Relaxed structures from a DFT study of these cases:
- C on O's site with added H near the interface of amorphous Al2O3 on amorphous InGaZn4O7
- C on O's site near the interface of amorphous Al2O3 on amorphous InGaZn4O7

They can include metastable forms and reference structures, such as a clean host or a free molecule. Learned potentials proposed many of the starting structures, and made any amorphous part.

A periodic cell (Al52CGa11HIn11O154Zn44, charge +4, net moment 1 μB), relaxed in r2SCAN:
274
Lattice="11 0 0 0 11 0 0 0 25.5228" pbc="T T T"
O 2.158 0.291 0.025
Al 3.6 1.317 0.001
Zn 0.541 1.335 0.142
O 5.559 3.946 0.146
Zn 3.573 4.348 0.057
Zn 2.414 6.811 0.167
Al 10.634 4.603 0.347
O 8.519 7.624 0.306
Zn 5.035 8.583 0.331
Zn 10.537 7.878 0.441
Ga 6.656 0.484 0.45
In 7.324 5.692 0.509
O 7.012 9.713 0.604
O 3.17 8.768 0.762
Zn 8.603 2.369 1.344
O 5.931 7.139 1.394
O 2.982 5.566 1.465
O 3.934 1.863 1.665
O 10.398 1.604 1.818
O 7.72 4.04 1.994
O 6.83 1.378 2.084
In 7.663 8.413 2.12
In 5.635 3.166 2.241
O 10.728 4.539 2.176
O 0.763 7.621 2.198
Zn 4.456 6.44 2.458
Zn 2.346 8.863 2.543
Zn 1.33 5.746 2.555
Zn 10.648 10.9 2.668
Ga 3.005 0.949 2.98
O 9.468 9.393 3.002
O 1.602 10.658 3.005
Zn 0.338 2.796 3.152
O 8.161 6.731 3.289
O 4.868 4.785 3.395
Zn 6.167 0.379 3.583
In 8.953 4.739 3.597
O 3.687 7.834 3.632
Zn 10.617 7.868 3.707
O 4.281 10.799 3.697
O 2.128 2.393 3.816
O 6.874 9.447 3.756
O 5.104 2.267 4.391
Zn 5.055 8.954 4.395
O 1.916 5.467 4.459
Ga 8.623 10.2 4.574
In 3.392 3.824 4.737
O 10.259 0.238 4.78
O 10.286 3.386 4.774
Zn 5.888 5.451 4.956
Zn 1.122 10.471 5.001
O 7.515 4.385 5.07
O 9.919 6.388 5.087
Ga 8.149 7.241 5.08
Zn 2.561 7.277 5.141
O 0.927 8.501 5.077
O 7.444 0.558 5.196
Zn 4.313 0.644 5.543
O 6.454 7.117 5.73
In 6.633 2.691 5.821
In 0.344 4.941 5.803
O 8.839 8.814 5.829
Zn 9.71 1.728 5.922
O 2.493 0.256 6.153
O 4.746 4.426 6.234
O 4.946 9.705 6.207
O 1.822 3.677 6.695
In 10.675 8.213 6.788
Zn 6.613 10.741 6.825
O 3.423 7.427 6.881
Zn 1.692 1.734 7.004
O 5.477 1.414 7.101
O 8.278 2.233 7.192
Zn 5.665 8.132 7.256
Zn 3.152 9.63 7.289
H 7.657 5.944 7.49
O 0.525 6.326 7.452
O 10.893 1.41 7.58
Zn 4.335 5.651 7.608
O 1.196 9.229 7.85
C 7.923 5.005 7.991
O 9.149 4.702 8.089
Zn 2.075 7.251 8.278
O 6.752 9.551 8.334
Ga 2.033 3.937 8.544
O 6.98 4.324 8.474
Zn 4.268 1.248 8.607
Zn 9.941 2.751 8.588
Zn 0.328 10.79 8.636
Zn 7.1 2.203 8.691
O 5.503 6.769 8.699
O 2.629 2.211 8.909
O 3.949 10.352 8.973
O 3.103 5.254 9.144
Zn 10.521 5.811 9.081
In 8.373 8.737 9.35
O 0.386 4.006 9.432
O 9.684 10.332 9.645
O 5.808 1.499 9.922
O 2.632 7.779 10.031
O 8.683 2.257 10.088
Zn 6.451 5.752 10.128
Zn 4.597 7.573 10.138
Zn 5.734 10.284 10.05
O 1.216 0.117 10.35
O 7.913 6.973 10.276
O 10.704 7.107 10.42
Ga 8.704 0.496 10.764
In 2.853 9.829 10.766
In 2.188 1.851 11.023
O 7.402 10.248 11.096
Zn 3.506 5.141 11.177
O 6.626 4.023 11.291
Ga 1.302 7.332 11.253
O 4.783 9.03 11.334
Ga 5.417 2.491 11.417
Ga 8.401 3.547 11.429
Zn 0.462 4.454 11.442
O 3.771 3.272 11.507
Zn 10.841 10.085 11.494
O 9.583 4.895 11.686
O 5.092 6.207 11.729
O 3.619 0.509 11.788
Zn 9.121 7.008 11.779
O 1.816 5.756 12.094
O 1.298 8.947 12.097
O 9.782 0.531 12.215
O 0.754 2.731 12.219
O 9.49 8.756 12.6
Zn 6.452 5.406 12.92
O 8.424 2.596 13.002
Zn 4.843 7.914 12.969
Zn 7.81 9.673 12.986
O 5.709 1.639 13.105
Ga 10.235 2.037 13.242
Al 4.194 0.55 13.433
O 8.084 6.286 13.562
Zn 0.036 8.63 13.747
Zn 9.721 5.309 13.79
O 3.099 7.519 13.831
O 6.451 8.37 14.047
Zn 4.337 3.287 14.139
Al 2.066 6.068 14.068
O 0.242 6.679 14.149
Ga 7.072 2.398 14.234
Zn 1.651 2.646 14.213
O 2.744 4.406 14.24
O 3.282 1.656 14.337
O 6.199 4.1 14.336
O 4.29 9.972 14.296
O 0.3 1.205 14.414
O 10.468 3.699 14.388
O 7.247 10.713 14.559
Al 2.922 8.899 14.935
O 1.299 9.612 14.859
Al 7.641 7.351 14.977
Al 5.849 9.793 15.246
Al 0.405 10.975 15.591
O 7.816 1.894 15.818
O 9.172 7.796 15.792
O 1.789 6.016 15.937
O 9.732 10.399 15.93
Al 8.157 0.182 15.998
O 4.331 5.697 15.99
Al 0.146 6.747 16.018
Al 10.755 3.762 16.122
Al 5.898 4.802 16.104
O 4.641 3.255 16.177
Al 2.945 4.454 16.162
O 6.808 6.402 16.165
O 1.491 3.245 16.251
O 5.367 0.159 16.534
O 10.11 5.408 16.545
O 3.24 8.397 16.581
O 6.506 8.92 16.657
O 7.402 4.17 16.992
Al 9.763 8.963 16.988
O 0.884 0.533 17.1
Al 4.856 1.778 17.126
O 0.367 8.203 17.06
O 9.847 2.868 17.262
Al 3.55 6.503 17.421
Al 1.62 1.991 17.549
Al 7.958 2.537 17.58
Al 8.599 5.336 17.561
O 7.762 0.036 17.739
Al 6.453 7.459 17.772
Al 1.959 8.655 17.82
O 3.292 1.523 17.925
O 3.055 4.743 17.922
Al 6.114 10.254 17.975
O 6.174 2.334 18.228
O 5.074 6.512 18.403
O 7.82 6.601 18.525
O 2.45 7.202 18.624
O 9.48 9.427 18.673
O 2.234 10.033 18.839
O 1.099 2.94 18.933
O 5.946 8.806 19.024
O 8.79 1.907 19.135
Al 10.21 3.062 19.129
O 9.196 4.573 19.11
O 5.099 0.129 19.312
Al 8.955 0.143 19.267
Al 3.335 0.345 19.257
Al 2.504 4.189 19.478
Al 5.737 3.097 19.743
O 3.925 3.098 20.09
O 6.463 4.691 20.064
O 1.128 5.289 20.066
Al 5.196 5.927 20.071
O 0.723 8.401 20.149
Al 9.996 8.506 20.078
Al 8.187 5.618 20.151
O 10.678 0.237 20.275
Al 2.006 6.959 20.323
Al 1.19 10.131 20.418
O 9.311 7.002 20.471
Al 5.013 8.655 20.538
O 3.569 5.58 20.626
O 7.754 10.783 20.57
O 2.446 0.423 20.802
Al 6.105 0.338 20.854
O 10.535 3.016 20.969
O 3.286 8.346 20.966
O 5.875 2.053 21.164
O 5.843 7.177 21.167
Al 0.569 4.359 21.426
Al 10.74 1.409 21.687
O 9.519 9.172 21.678
O 5.288 9.979 21.653
Al 4.201 2.606 21.831
O 8.387 5.524 22.018
O 2.177 3.759 22.068
O 1.809 6.625 22.135
Al 9.016 7.276 22.198
Al 8.384 10.45 22.253
O 0.948 10.051 22.383
O 9.236 1.085 22.542
Al 3.272 5.342 22.493
Al 2.336 0.305 22.595
Al 2.939 8.084 22.726
O 3.939 1.14 22.806
O 4.671 4.063 22.782
O 6.827 0.302 23.015
O 1.05 1.604 22.983
O 10.803 4.79 22.992
Al 5.943 7.235 23.039
O 7.63 7.891 23.047
O 4.18 6.851 23.155
Al 8.964 4.549 23.32
O 10.401 7.472 23.317
O 7.546 3.358 23.371
Al 10.595 9.295 23.385
Al 5.059 10.554 23.378
Al 7.893 1.644 23.527
O 3.25 9.834 23.506
Al 0.787 6.353 23.651
Al 1.621 3.274 23.785
Al 6.014 4.176 23.9
O 8.94 9.902 23.94
O 2.298 5.117 24.118
O 6.465 5.847 24.103
O 5.759 8.857 24.103
O 1.895 7.869 24.203
Al 7.697 8.826 24.593
O 3.005 2.731 24.763
Al 2.09 9.544 25.011
O 5.041 0.387 25.089
O 9.034 4.737 25.11
O 0.267 9.525 25.123
O 0.393 3.187 25.152
O 8.022 1.476 25.261
O 0.365 6.144 25.464

A periodic cell (Al52CGa11HIn11O154Zn44, charge +4, net moment 1 μB), relaxed in r2SCAN:
274
Lattice="11 0 0 0 11 0 0 0 25.5228" pbc="T T T"
O 2.238 0.322 0.034
Al 3.677 1.351 0.021
Zn 3.667 4.386 0.045
Zn 0.587 1.326 0.074
O 5.68 3.99 0.156
Zn 2.423 6.841 0.18
Al 10.693 4.604 0.326
O 8.591 7.631 0.286
Zn 5.093 8.617 0.316
Zn 10.603 7.899 0.365
Ga 6.709 0.504 0.513
In 7.367 5.686 0.477
O 7.072 9.727 0.615
O 3.244 8.801 0.74
O 6.021 7.169 1.346
Zn 8.676 2.368 1.402
O 3.072 5.594 1.44
O 4.054 1.917 1.681
O 10.475 1.592 1.77
O 6.947 1.372 2.147
O 7.848 4.092 2.097
O 10.832 4.559 2.147
O 0.889 7.62 2.069
In 7.757 8.412 2.078
In 5.79 3.22 2.264
Zn 4.529 6.51 2.392
Zn 2.402 8.872 2.509
Zn 1.428 5.738 2.55
Zn 10.769 10.885 2.587
Ga 3.104 0.985 2.965
O 9.569 9.377 2.971
O 1.739 10.684 2.956
Zn 0.339 2.762 3.148
O 4.967 4.88 3.369
O 8.011 6.734 3.43
In 9.133 4.942 3.581
Zn 10.736 7.844 3.578
O 3.793 7.909 3.576
O 4.459 0.032 3.815
O 2.181 2.4 3.794
Zn 6.34 0.743 3.891
O 7.031 9.274 3.875
Zn 5.056 9.126 4.341
O 5.551 2.532 4.407
O 2.081 5.479 4.431
In 3.457 3.825 4.636
Ga 8.863 10.209 4.595
O 10.395 0.311 4.681
O 10.201 3.383 4.698
O 10.272 6.355 4.814
Zn 5.735 5.666 4.927
Ga 7.668 7.777 4.924
O 1.079 8.543 4.892
Zn 1.181 10.499 4.94
Zn 2.687 7.312 5.096
O 7.715 0.493 5.31
Zn 4.272 0.472 5.747
O 7.777 4.816 5.719
In 0.45 4.859 5.718
O 6.22 7.213 5.808
Zn 9.489 1.729 5.854
O 8.945 8.762 5.85
O 2.433 0.188 6.227
O 4.712 4.499 6.17
O 5.161 9.763 6.15
In 6.358 3.042 6.301
In 10.828 8.022 6.506
O 1.819 3.579 6.662
C 8.183 5.32 6.826
O 3.304 7.757 6.87
Zn 6.702 10.774 6.899
Zn 1.543 1.659 6.992
O 5.352 1.386 7.131
O 8.156 2.345 7.286
H 7.552 6.097 7.271
Zn 5.314 8.19 7.334
O 9.258 5 7.385
O 0.637 6.258 7.386
O 10.72 1.387 7.496
Zn 2.742 9.589 7.465
O 0.814 9.264 7.788
Zn 4.606 5.077 7.995
Zn 2.328 6.86 8.254
O 6.291 4.079 8.406
O 6.611 9.583 8.436
Zn 9.774 2.713 8.519
Ga 1.861 3.844 8.522
Zn 4.146 1.217 8.643
Zn 0.062 10.797 8.613
O 5.387 6.746 8.693
O 2.466 2.142 8.922
Zn 6.953 2.311 8.882
Zn 10.406 5.823 8.892
O 3.774 10.33 8.969
O 3.003 5.113 9.138
O 0.156 3.993 9.313
Zn 6.674 5.499 9.664
In 8.044 8.794 9.663
O 9.477 10.294 9.669
O 5.666 1.392 10.009
O 2.599 7.683 9.981
O 8.595 2.251 10.129
Zn 5.562 10.31 10.111
O 1.09 0.026 10.297
O 7.827 6.87 10.254
O 10.59 7.006 10.326
Zn 4.625 7.394 10.285
Ga 8.593 0.5 10.831
In 2.753 9.727 10.765
In 2.069 1.743 11.025
Ga 1.205 7.252 11.12
O 7.277 10.252 11.202
O 6.542 3.986 11.313
O 4.708 8.98 11.339
Zn 0.338 4.419 11.353
Zn 3.423 5.061 11.352
Zn 10.738 10.023 11.433
Ga 5.328 2.478 11.454
O 3.653 3.183 11.492
Ga 8.31 3.525 11.489
O 9.495 4.865 11.729
Zn 9.075 6.905 11.759
O 3.446 0.402 11.855
O 4.915 6.185 11.891
O 1.181 8.842 12.019
O 1.68 5.714 12.066
O 9.726 0.475 12.239
O 0.65 2.714 12.165
O 9.402 8.69 12.535
Zn 6.388 5.405 12.866
O 8.363 2.529 13.025
Zn 4.765 7.896 13.025
O 5.617 1.613 13.136
Zn 7.773 9.637 13.052
Ga 10.185 2.004 13.24
Al 4.093 0.527 13.466
O 8.019 6.267 13.571
Zn 10.989 8.597 13.682
Zn 9.649 5.283 13.825
O 2.994 7.519 13.832
Al 1.972 6.064 14.035
O 0.158 6.669 14.139
O 6.399 8.367 14.077
Zn 1.605 2.67 14.186
Zn 4.304 3.272 14.181
O 2.712 4.417 14.208
Ga 7.004 2.374 14.256
O 6.172 4.094 14.331
O 4.234 9.958 14.336
O 0.289 1.2 14.39
O 3.221 1.66 14.381
O 10.432 3.677 14.386
O 7.21 10.714 14.581
O 1.234 9.59 14.823
Al 2.856 8.882 14.944
Al 7.602 7.338 14.98
Al 5.807 9.793 15.266
Al 0.381 10.969 15.567
O 7.787 1.894 15.832
O 9.141 7.802 15.792
O 1.716 5.998 15.903
O 9.707 10.408 15.931
Al 8.13 0.184 16.01
O 4.305 5.711 15.981
Al 0.088 6.755 16.003
Al 10.733 3.763 16.117
Al 2.889 4.499 16.143
Al 5.876 4.801 16.099
O 1.47 3.255 16.241
O 4.642 3.265 16.191
O 6.792 6.4 16.19
O 10.067 5.404 16.529
O 5.353 0.165 16.55
O 3.2 8.386 16.585
O 6.489 8.928 16.67
O 7.384 4.17 17.003
Al 9.744 8.971 16.986
O 0.895 0.524 17.068
Al 4.854 1.79 17.137
O 0.342 8.195 17.067
O 9.839 2.862 17.264
Al 3.565 6.52 17.432
Al 1.616 1.988 17.526
Al 7.952 2.54 17.584
Al 8.576 5.338 17.563
O 7.757 0.042 17.754
Al 6.46 7.468 17.782
Al 1.931 8.65 17.838
O 3.288 1.537 17.929
O 3.038 4.766 17.904
Al 6.112 10.26 17.984
O 6.175 2.336 18.241
O 5.083 6.519 18.41
O 7.828 6.614 18.537
O 2.459 7.207 18.634
O 9.49 9.445 18.675
O 2.237 10.043 18.837
O 1.102 2.942 18.916
O 5.962 8.814 19.036
O 8.792 1.919 19.147
Al 10.215 3.068 19.13
O 9.207 4.583 19.109
Al 3.342 0.352 19.249
O 5.103 0.132 19.318
Al 8.965 0.156 19.27
Al 2.507 4.185 19.451
Al 5.751 3.12 19.745
O 3.94 3.129 20.08
O 6.486 4.709 20.075
O 1.163 5.286 20.079
Al 5.224 5.949 20.08
O 0.747 8.412 20.144
Al 10.02 8.526 20.074
Al 8.214 5.635 20.155
O 10.702 0.25 20.277
Al 2.041 6.963 20.332
Al 1.215 10.144 20.421
O 9.337 7.023 20.468
O 3.6 5.611 20.639
Al 5.039 8.68 20.551
O 7.772 10.801 20.578
O 2.472 0.444 20.799
Al 6.122 0.362 20.846
O 10.566 3.018 20.973
O 3.313 8.373 20.97
O 5.881 2.072 21.161
O 5.877 7.201 21.17
Al 0.613 4.347 21.432
Al 10.78 1.413 21.694
O 9.555 9.195 21.678
O 5.324 10.005 21.663
Al 4.206 2.634 21.827
O 8.429 5.539 22.02
O 2.231 3.751 22.074
O 1.849 6.646 22.139
Al 9.059 7.291 22.198
Al 8.413 10.472 22.254
O 0.992 10.065 22.371
Al 3.32 5.369 22.496
Al 2.384 0.318 22.591
O 9.282 1.095 22.561
Al 2.975 8.108 22.73
O 3.975 1.164 22.813
O 4.713 4.083 22.782
O 6.871 0.326 23.03
O 1.095 1.608 23.001
O 10.844 4.812 22.98
Al 5.985 7.26 23.032
O 7.674 7.911 23.042
O 4.221 6.882 23.161
Al 9.016 4.554 23.308
O 10.444 7.501 23.317
O 7.601 3.363 23.355
Al 10.637 9.326 23.368
Al 5.112 10.589 23.387
O 3.296 9.858 23.505
Al 7.943 1.651 23.559
Al 0.828 6.366 23.636
Al 1.698 3.289 23.797
Al 6.077 4.189 23.872
O 8.983 9.923 23.943
O 2.351 5.131 24.111
O 6.513 5.863 24.073
O 5.818 8.889 24.096
O 1.928 7.897 24.206
Al 7.738 8.85 24.582
O 3.089 2.765 24.778
Al 2.153 9.579 25.006
O 5.108 0.408 25.111
O 0.452 3.196 25.13
O 9.078 4.729 25.106
O 0.322 9.588 25.105
O 8.052 1.516 25.296
O 0.4 6.146 25.425

A periodic cell (Al52CGa11HIn11O154Zn44, charge +4, net moment 1 μB), relaxed in r2SCAN:
274
Lattice="11 0 0 0 11 0 0 0 25.5228" pbc="T T T"
Zn 0.52 1.328 0.033
O 5.564 4.027 0.076
Zn 10.413 7.901 0.143
Al 10.633 4.616 0.299
O 8.469 7.664 0.262
Zn 5.038 8.589 0.337
In 7.323 5.733 0.448
Zn 2.194 6.986 0.443
Ga 6.611 0.514 0.537
O 7.009 9.75 0.63
O 3.206 8.847 0.792
Zn 8.625 2.355 1.367
O 5.963 7.16 1.385
O 3.001 5.563 1.452
O 3.992 1.912 1.624
O 10.402 1.538 1.724
O 7.74 4.079 1.96
In 5.658 3.238 2.078
O 10.76 4.537 2.11
In 7.711 8.464 2.126
O 6.832 1.444 2.166
O 1.038 7.537 2.184
Zn 4.492 6.395 2.394
Zn 1.389 5.625 2.635
Zn 2.524 8.853 2.64
Zn 10.753 10.838 2.567
Ga 3.087 0.939 2.913
O 1.712 10.633 2.945
O 9.59 9.313 2.971
Zn 0.326 2.72 3.055
O 8.085 6.745 3.303
O 4.887 4.703 3.378
In 9.019 4.817 3.476
Zn 10.775 7.834 3.581
O 4.431 10.837 3.597
O 2.118 2.348 3.715
O 3.891 7.784 3.684
Zn 6.334 0.558 3.819
O 7.065 9.597 3.799
Zn 5.219 9.012 4.376
O 1.864 5.425 4.543
O 10.191 3.343 4.563
Ga 8.8 10.2 4.6
O 10.409 0.244 4.658
In 3.284 3.777 4.729
O 4.954 2.21 4.789
Zn 5.727 5.727 4.821
O 1.089 8.482 4.939
Zn 1.201 10.462 4.922
O 9.96 6.412 5.021
O 7.412 4.44 5.089
Ga 8.215 7.346 5.072
Zn 2.675 7.206 5.15
O 7.817 0.665 5.386
Zn 4.278 0.508 5.518
Zn 9.63 1.74 5.738
O 6.511 7.202 5.708
H 7.88 4.824 5.843
In 0.233 4.78 5.892
O 9.002 8.825 5.9
O 4.591 4.704 6.115
O 5.193 9.879 6.132
O 2.498 0.168 6.181
In 6.111 3.147 6.263
In 10.884 8.08 6.61
O 1.849 3.53 6.655
O 3.464 7.72 6.851
Zn 6.804 10.799 6.888
Zn 1.63 1.605 7.046
O 8.768 3.151 7.182
Zn 5.532 8.213 7.232
C 9.414 4.253 7.275
O 0.709 6.294 7.441
Zn 2.989 9.595 7.377
O 10.77 1.305 7.519
O 5.912 1.48 7.484
Zn 4.655 5.282 7.942
O 1.063 9.188 7.861
O 8.986 5.157 8.105
O 6.315 4.141 8.229
Zn 2.376 7.003 8.284
O 6.726 9.569 8.392
Ga 2.074 3.853 8.495
Zn 4.335 1.196 8.636
O 5.574 6.84 8.633
Zn 0.214 10.695 8.613
O 2.647 2.13 8.882
Zn 10.237 2.495 8.897
Zn 6.871 2.475 8.996
Zn 10.633 5.829 9.025
O 3.906 10.338 8.951
O 3.12 5.173 9.144
Zn 7.133 5.671 9.091
O 0.429 3.957 9.434
In 8.173 8.802 9.618
O 9.581 10.319 9.64
O 8.626 2.253 10.036
O 2.736 7.68 10.046
O 5.727 1.367 10.146
Zn 5.676 10.294 10.104
O 1.196 0.063 10.28
O 7.838 6.936 10.312
Zn 4.873 7.38 10.3
O 10.699 7.054 10.422
In 2.872 9.742 10.746
Ga 8.642 0.5 10.797
In 2.161 1.772 11.026
Ga 1.329 7.297 11.193
O 7.379 10.225 11.18
O 6.571 3.915 11.323
Zn 3.506 5.099 11.29
O 4.815 8.991 11.34
Zn 10.836 10.062 11.448
Ga 5.352 2.465 11.546
O 3.689 3.215 11.533
Ga 8.339 3.53 11.469
Zn 0.448 4.441 11.477
O 9.559 4.844 11.687
Zn 9.134 6.932 11.771
O 3.492 0.411 11.891
O 4.95 6.215 11.921
O 1.281 8.91 12.046
O 1.775 5.738 12.11
O 9.821 0.544 12.154
O 0.727 2.7 12.204
O 9.472 8.73 12.551
Zn 6.442 5.388 12.793
O 8.388 2.511 13.001
Zn 4.788 7.903 13.036
Zn 7.809 9.621 13.054
O 5.627 1.615 13.223
Ga 10.214 2.023 13.242
Al 4.11 0.527 13.513
O 8.059 6.271 13.544
Zn 0.044 8.618 13.695
Zn 9.686 5.304 13.815
O 3.022 7.534 13.857
Al 2.022 6.069 14.066
O 0.197 6.678 14.145
O 6.435 8.368 14.075
Zn 1.621 2.651 14.216
Zn 4.312 3.277 14.185
O 2.717 4.409 14.246
Ga 7.039 2.416 14.263
O 6.19 4.119 14.323
O 0.267 1.206 14.426
O 3.229 1.65 14.428
O 10.435 3.688 14.383
O 4.261 9.95 14.351
O 7.245 10.705 14.581
O 1.26 9.612 14.856
Al 7.625 7.326 14.965
Al 2.879 8.896 14.966
Al 5.84 9.794 15.262
Al 0.382 10.976 15.601
O 7.801 1.904 15.833
O 9.152 7.797 15.789
O 1.741 6.019 15.933
O 9.711 10.406 15.947
Al 8.142 0.195 16.013
O 4.307 5.721 15.988
Al 0.102 6.76 16.011
Al 10.726 3.767 16.12
Al 5.877 4.817 16.089
O 4.641 3.281 16.191
Al 2.905 4.488 16.163
O 6.805 6.408 16.184
O 1.46 3.264 16.258
O 5.357 0.177 16.542
O 10.069 5.412 16.527
O 3.206 8.397 16.606
O 6.49 8.937 16.679
O 7.377 4.179 17
Al 9.735 8.966 16.991
O 0.869 0.546 17.105
Al 4.843 1.797 17.129
O 0.338 8.204 17.074
O 9.828 2.875 17.27
Al 3.542 6.53 17.426
Al 1.6 2.008 17.55
Al 7.936 2.551 17.587
Al 8.564 5.356 17.553
O 7.747 0.057 17.754
Al 6.443 7.481 17.782
Al 1.925 8.661 17.844
O 3.276 1.547 17.924
O 3.034 4.771 17.919
Al 6.099 10.272 17.981
O 6.16 2.345 18.239
O 5.065 6.531 18.404
O 7.813 6.629 18.536
O 2.444 7.217 18.639
O 9.464 9.448 18.677
O 2.227 10.055 18.84
O 1.082 2.962 18.938
O 5.935 8.828 19.035
O 8.77 1.931 19.15
Al 10.19 3.084 19.127
O 9.186 4.601 19.106
Al 3.327 0.368 19.249
O 5.086 0.145 19.316
Al 8.94 0.165 19.266
Al 2.489 4.213 19.474
Al 5.728 3.121 19.746
O 3.918 3.13 20.075
O 6.458 4.714 20.072
O 1.122 5.321 20.071
Al 8.186 5.653 20.148
Al 5.19 5.949 20.069
O 0.721 8.434 20.136
Al 9.996 8.537 20.076
O 10.671 0.263 20.276
Al 2.005 6.99 20.332
Al 1.192 10.163 20.412
O 9.316 7.036 20.481
Al 4.998 8.684 20.54
O 3.56 5.612 20.624
O 7.746 10.801 20.576
Al 6.094 0.36 20.849
O 2.449 0.46 20.797
O 10.509 3.041 20.974
O 3.279 8.379 20.979
O 5.85 2.071 21.167
O 5.84 7.205 21.154
Al 0.56 4.375 21.411
Al 10.724 1.434 21.685
O 9.539 9.21 21.686
O 5.282 10.005 21.66
Al 4.167 2.63 21.817
O 2.176 3.756 22.031
O 8.382 5.561 22.016
O 1.808 6.679 22.138
Al 9.021 7.305 22.208
Al 8.37 10.47 22.255
O 0.966 10.072 22.361
Al 3.271 5.372 22.475
Al 2.338 0.324 22.589
O 9.232 1.101 22.564
O 3.928 1.17 22.822
O 4.661 4.091 22.755
Al 2.945 8.103 22.75
O 6.825 0.315 23.021
O 1.039 1.614 22.983
O 10.803 4.832 22.968
Al 5.944 7.271 23.01
O 7.624 7.963 23.011
O 4.189 6.867 23.141
O 7.558 3.371 23.342
Al 8.976 4.56 23.287
Al 10.6 9.357 23.339
O 10.409 7.518 23.351
Al 5.06 10.585 23.383
O 3.255 9.854 23.508
Al 7.88 1.655 23.552
Al 0.835 6.375 23.659
Al 1.621 3.3 23.758
Al 6.031 4.215 23.832
O 8.942 9.933 23.949
O 6.49 5.882 24.041
O 2.261 5.123 24.066
O 5.76 8.885 24.111
O 1.928 7.873 24.26
Al 7.654 8.889 24.573
O 3.008 2.79 24.747
Al 2.117 9.578 25.02
O 5.046 0.419 25.09
O 0.372 3.201 25.099
O 9.031 4.774 25.073
O 0.28 9.579 25.088
O 7.943 1.519 25.293
O 0.33 6.177 25.445
O 2.174 0.335 25.514
Al 3.607 1.371 25.481
Zn 3.549 4.466 25.482
